Simulation summary

[HSE06 hybrid DFT] wurtzite AlN [P63mc], Ti on Al's site next to interstitial H, charge -2, spin 1, about Cs symmetry, nucleus: Ti with 1 H at 1.76 Å and 4 N at 2.11 to 2.19 Å, part of the defect and with the most spin (remark: transition-metal guests' couplings missed their lab check; much of the isotropic part may be the PAW potential's error; the orbital term is left out, and may be large): principal titanium-47 hyperfine parameter closest to zero = 27.9 MHz, ⁴⁷Ti hyperfine matrix eigenvalue with the second-largest absolute value = 31.5 MHz, principal value of A(⁴⁷Ti) with the largest magnitude = 33.1 MHz, core correction A_1c to the isotropic ⁴⁷Ti HFCC = 44.5 MHz